Computed values

[HSE06@PBE] cadmium selenide, (110) surface slab, ≈9 Å thick, Se → S substitution at the outermost Se sites: calculated band gap = 2.07 eV